Calculated properties

formula & space group & case & method & remark & result \\
\hline
SiF(ads) on δ-Ni2Si(100), Ni termination, axes chosen so that b < a < c & - & in-plane cell area 1.05 nm² & rev-vdW-DF2 & not checked against measurements; the surface itself rearranges; at best metastable in rev-vdW-DF2 & mean formation energy per adsorbate (15.3 per nm², against HF(g), SiH4(g) and H2(g)) -1.23 eV \\
a 2-atom Ag cluster on Si(100)-(2×1), with one H on each dimer atom & - & lowest flat-lying form & r2SCAN+rVV10 & - & shortest Ag-Ag distance within the cluster 2.53 Å; shortest distance to a surface H atom 1.93 Å; net Bader charge on the cluster -0.08 e; net Hirshfeld spin moment on the cluster 0.0 μB; adhesion energy against the free cluster frozen in this shape (positive if bound) 1.41 eV \\
the gas-phase dissociative electron attachment e⁻ + W(CO)5(PH3) → W(CO)4(PH3)⁻ + CO & - & - & PBE0-D3(BJ)//ωB97X-D3(BJ) & not checked against measurements & thermochemical threshold energy at 0 K 0.26 eV \\
amorphous SiO2 with 4.1 OH per nm² & - & reaction O-H* + SiMe3(NHSiMe3) → O-SiMe3* + SiMe3(NH2) (SiMe3(NHSiMe3) = hexamethyldisilazane), 1.45 nm² cell, gas at 10 Pa & transition-state theory on ωB97M-V//r2SCAN+rVV10 & r2SCAN+rVV10 missed its lab check on sticking probabilities; one patch of a glass that a learned potential made; the reference surface relaxed to a lower form; the slab has a lower form & Arrhenius activation energy of the reaction from the adsorbed state (250 °C) 0.56 eV; log10 of the rate constant of the reaction from the adsorbed state in s⁻¹ (250 °C) 6.0; log10 of the reverse rate constant in s⁻¹ (250 °C) 2.8; log10 of the reaction probability per collision (250 °C) -3.2 \\
gas-phase dissociative ionization e⁻ + TaMeCl4 → TaCl4 + CH3⁺ + 2 e⁻ & - & - & ωB97M-V//ωB97X-D3(BJ) & not checked against measurements & thermochemical threshold energy at 0 K 12.02 eV \\
zinc-blende SiGe & F-43m & interstitial F, an ordered alloy, charge 0, spin 1/2, about Cs symmetry, nucleus: F with 1 Si at 1.64 Å, part of the defect, 2.2 Å from the atom with the most spin & HSE & this charge is never the stable one; in a test radical the isotropic part was over 25% off the all-electron value & principal ¹⁹F hyperfine value (smallest in size) 441 MHz; principal ¹⁹F hyperfine value (middle in size) 441 MHz; principal ¹⁹F hyperfine value (largest in size) 490 MHz; core-polarization part of the isotropic ¹⁹F hyperfine coupling -2.19 MHz \\
the gas-phase dissociative ionization e⁻ + InMe3(C2H4) → InMe2(C2H4) + CH3⁺ + 2 e⁻ & - & - & CCSD(T)//ωB97X-D3(BJ) & not checked against measurements & thermochemical threshold energy at 0 K 12.54 eV \\
SiI4 on Si-terminated Mo5Si3(110) & - & - & detailed balance with unit sticking on RPBE//rev-vdW-DF2 & the same calculation in rev-vdW-DF2 missed its lab check on binding energies & log10 of the desorption rate constant in s⁻¹ (200 °C) 10.2; log10 of the desorption rate constant in s⁻¹ (300 °C) 11.4; log10 of the desorption rate constant in s⁻¹ (400 °C) 12.2 \\
the gas-phase dissociation Si2H5(NiPr2) → SiH2(NiPr2) + SiH3 & - & parent molecule: (diisopropylamino)disilane & ωB97M-V//ωB97X-D3(BJ) & not checked against measurements & bond dissociation energy at 0 K 3.18 eV \\
CH2CHCCH adsorbed on θ-CuAl2(001) with Al termination & - & - & RPBE//rev-vdW-DF2 & the same calculation in rev-vdW-DF2 missed its lab check & adsorption energy (negative if bound) -1.81 eV; formation energy (against CH4(g) and H2(g)) 5.31 eV \\
Ru(0001) slab with H adatoms in threefold fcc sites at full monolayer coverage & - & C atom (in C7H20NSi, which has no bond to the surface; bonded to 3 H and Si; C-Si 1.85 Å; one of 2 alike) of reacted SiMe3(NEt2) (turned into C7H20NSi (with H from the slab, with no bond to the surface)), coverage 0.99 × 10¹⁴ cm⁻² & RPBE ΔSCF on r2SCAN+rVV10 geometries & not checked against measurements; other products may be lower; the hole is probably overscreened in this small cell; a charge-transfer final state, so the main line may lie higher & core-level C 1s binding-energy shift (relative to C bonded to 3 H and Si in gaseous SiMe3(NEt2), after adding the adsorbate-free surface's work function) 0.78 eV \\
CO2 adsorbed on the amorphous Al2O3 surface carrying 7.2 OH per square nanometre & - & undissociated, 0.90 molecules/nm² & r2SCAN+rVV10 & not checked against measurements; one small patch, and a learned potential made the glass; the surface is metastable, as it has a lower form; at best metastable, as a reacted form is lower in r2SCAN+rVV10 & adsorption energy (negative if bound) -0.56 eV \\
CF2 on AlN(0001) with the top Al atoms 75% NH2- and 25% NH3-covered & - & undissociated, 1.00 molecules/nm² & RPBE-D3//r2SCAN+rVV10 & not checked against measurements; the slab has an unscreened polarization field; at best metastable, as a reacted form is lower in r2SCAN+rVV10 & adsorption energy (negative if bound) -0.22 eV \\
dissociation of adsorbed CH2C(C)CCH into adsorbed CH2CC and adsorbed CHC on the Ru/Si-terminated (110) surface of CsCl-type RuSi & - & - & harmonic transition-state theory on RPBE//rev-vdW-DF2 & - & log10 of the forward rate constant in s⁻¹ (200 °C) 1.1; log10 of the forward rate constant in s⁻¹ (300 °C) 3.4; log10 of the forward rate constant in s⁻¹ (400 °C) 5.0; log10 of the backward rate constant in s⁻¹ (300 °C, per site at unit coverages) 1.3 \\
bare Cu(111) & - & reaction [CH3S]* + HfCl4 → Cl* + [CH3S]HfCl3 at a full inhibitor layer of methanethiol (bound by MeSH → CH3S* + ½ H2; 6.1 per nm²), 1.48 nm² cell & optB88-vdW//r2SCAN+rVV10 & not checked against measurements; from a constrained structure, not a true saddle & transition-state energy (relative to the separated reactants) -0.34 eV; activation barrier (from the adsorbed state) 0.55 eV \\
intermetallic Li2AgPb & F-43m, #216 & relaxed using the r2SCAN functional & r2SCAN + Boltzmann transport with a constant mean free path & this method missed its lab check & apparent carrier density from the size of the mean Hall coefficient at 295 K 2.63 ×10²² cm⁻³; Hall mobility at 295 K per nm of mean free path 1.85 cm²/(V s) \\